Simulation summary

| Formula | Space group | Method | Remark | ΔE relative to the CsCl-type structure [meV per atom] |
|---|---|---|---|---|
| YHg | R-3m, No. 166 | rSCAN | doubtful: it includes the strain energy of another functional's geometry | 143.6 |